gas-phase dissociative electron attachment e⁻ + GeMe3(Me-amd) → GeMe2(Me-amd) + CH3⁻, Me-amd: N,N'-dimethylacetamidinato / ωB97M-V//ωB97X-D3(BJ) (remark: not checked against measurements) / thermodynamic threshold (T = 0 K): 3.36 eV
amorphous SiO2 containing one OH for every six silicon atoms (simulated as Si36O75H6), one CH4 molecule, passing through a ring of 7 Si and 7 O at one periodic cell's bottleneck, centred 2.1 Å from the nearest atom of the undisturbed structure, closest contact 2.04 Å between H of the gas and O of the glass / r2SCAN+rVV10 (remark: the glass is a bond-switching model; counted from a lower form of the glass; a lower path may be missing) / jump length across the barrier: 4.4 Å / maximum net displacement of a glass atom in the jump over the barrier: 0.7 Å / single-hop migration barrier from the shallower site (coarser settings): 0.69 eV / diffusion barrier of that individual hop from its more stable site, with coarser settings: 1.77 eV
a parallel bilayer of SnS2 on GaSe in AbbA CaB stacking, sites lettered from the bottom, anions in capitals, strained to a common lattice / rev-vdW-DF2 (remark: not checked against measurements) / potential step (top vacuum minus bottom vacuum): -77.0 mV / rigid-layer shear mode frequency: 15.8 1/cm / interlayer breathing mode of rigid layers: 28.4 1/cm
a free-standing (110) film of 8 cation layers cut from polar orthorhombic (Pca21) ZrO2, polar axis c, in-plane lattice relaxed, with areas as cut, bare / r2SCAN+rVV10 (remark: not checked against measurements) / lower principal in-plane strain from the bulk's lattice (positive if tensile): -0.63 % / higher principal in-plane strain from the bulk's lattice (positive if tensile): 1.15 % / energy gained by relaxing the in-plane lattice: 4.8 meV per cation
Mo(321) with adsorbed CCCH(O)O / rev-vdW-DF2 (remark: this method missed its lab check) / ΔE_form with CH4, H2O and H2 gases as the energy reference: 1.61 eV
amorphous oxide with a metal composition of In:Ga:Zn = 2:1:2, Ga atom (bonded to 4 O; 3.27 Å from the defect) at interstitial H (charge -1; as a hydroxyl; nearest metals Ga at 2.3 Å, In at 2.4 Å, In at 2.6 Å, Zn at 2.7 Å and In at 2.9 Å) / DFT-r2SCAN (remark: such values missed their lab check; a learned potential made the glass; metals trap two of the electrons, and in HSE06 such forms are almost never as stable as charge +1; the sign means little, as η is near 1) / ⁷¹Ga quadrupole coupling constant (C_Q): -24.7 MHz / EFG asymmetry parameter η: 0.91
short-circuited Rh/BaTiO3/Rh heterostructure (tetragonal P4mm film, all layers (001)-oriented), 16 cation planes thick, ending in TiO2 below and BaO above, fcc Rh strained to fit the film, abrupt single-domain model, polarized toward the top interface, reached by spontaneous reversal from the opposite polarity, planes counted from the interface that the polarization points away from / r2SCAN+rVV10 (remark: not checked against measurements) / average atoms-in-molecules (AIM) charge per cation in cation layer 13: 2.28 e / average atoms-in-molecules (AIM) charge per cation in cation layer 14: 1.57 e / average atoms-in-molecules (AIM) charge per cation in cation layer 15: 2.27 e / average atoms-in-molecules (AIM) charge per cation in cation layer 16: 1.52 e
amorphous oxide with a metal composition of In:Ga:Zn = 5:1:6, O atom (bonded to 2 In and 2 Zn; 3.75 Å from the defect) at an O vacancy holding one H (charge -1; as H on metal; the missing O was bonded to 2 In and 2 Zn; nearest metals In at 1.6 Å, In at 1.9 Å, In at 2.5 Å, Zn at 2.5 Å and Zn at 2.8 Å) / HSE06 on r2SCAN geometries (remark: such values missed their lab check; a learned potential made the glass; it may ionize in a larger cell; metals trap two of the electrons, and in HSE06 such forms are almost never as stable as charge +1; includes a lasting rearrangement of the glass) / ¹⁷O quadrupole coupling C_Q (eQV_zz/h): 3.18 MHz
Ir(111) with adsorbed BF3 and no other surface species or termination layer, intact molecule, surface coverage 0.98 nm^-2 / vdW-DF2 (remark: the same calculation in r2SCAN+rVV10 missed its lab check) / E_slab+ads − E_slab − E_ads,free: -0.21 eV
polar orthorhombic (Pca21) ZrO2 with Y on 6.25% of the cation sites and compensating vacancies on 1.56% of the O sites, (001) film with εxx = εyy = -1% in the film plane, one Zr30Y2O63 SQS supercell, homogeneous reversal via space group Pbcm, O atoms traversing the cation planes / DFT-r2SCAN (remark: not checked against measurements) / polarisation switching barrier: 142.3 meV per formula unit / relative energy of the reversed state (initial state = 0, dopants not redistributed): 2.4 meV per formula unit / spontaneous polarization Ps (half the switched charge along c): 67.0 μC/cm2
Li2PdSb (F-43m), r2SCAN structure / HSE06 + Boltzmann transport with a constant relaxation time (remark: the same calculation in r2SCAN missed its lab check on Hall coefficients for a constant mean free path) / ordinary low-field Hall coefficient RH at 295 K (negative for electrons): 2.19 ×10⁻¹⁰ m³/C
gas-phase reaction AlMe2Cl → AlMeCl + Me / PBE0-D3(BJ) / Al-C bond length to the leaving ligand in the reactant: 1.941 Å / overall Wiberg-Mayer bond order between the leaving ligand and the rest of the complex: 0.83 / relaxed force constant of the dissociating bond: 238 N/m / Q_Bader(L), L = leaving ligand, reactant geometry: -0.74 e / ΔE_elec for dissociation into unrelaxed fragments: 383 kJ mol⁻¹
Si–O bond scission in Si(OSiH3)2Cl-OSiH3, a molecular model of SiO2, via acidic hydrolysis with H3O⁺ in water, explicit solvation by 3 further H2O, 1 mol dm⁻³ etchant, by an associative mechanism / ωB97M-V/C-PCM//B3LYP-D4 (remark: this method missed its lab check; a lower path may exist; probably too high, as the hydronium must stay beside the bond) / effective activation Gibbs energy at 25 °C (maximum rise above the lowest preceding minimum, reactants included): 119.8 kJ mol⁻¹ / base-10 logarithm of the per-bond Eyring rate in s⁻¹ at 25 °C and an etchant concentration of 1 mol L⁻¹: -8.2
the reaction SiH3N(CH3)2* → N(CH3)2* + SiH3* on Si-terminated Mo5Si3(110) / harmonic transition-state theory on RPBE//rev-vdW-DF2 (remark: further bonds break past the saddle) / decadic logarithm of the forward rate coefficient in s⁻¹ at 200 °C: 4.7 / decadic logarithm of the forward rate coefficient in s⁻¹ at 300 °C: 5.9 / decadic logarithm of the forward rate coefficient in s⁻¹ at 400 °C: 6.7 / log10 of the reverse rate constant in s⁻¹ at 300 °C, per site at unit coverages: 1.8 / base-10 logarithm of the reactive sticking coefficient at 300 °C: -7.2
formation of the MoCl2⁺/OH⁻ ion pair in electron collisions with free MoCl2(OH) molecules / r2SCAN-D4//ωB97X-D3(BJ) (remark: not checked against measurements) / thermodynamic threshold (T = 0 K): 11.18 eV
gas-phase dissociation Ir(acac)(cod) → Ir(acac) + cod, acac: acetylacetonato, cod: 1,5-cyclooctadiene / PBE0-D3(BJ)//ωB97X-D3(BJ) (remark: not checked against measurements) / 0 K bond dissociation energy: 5.21 eV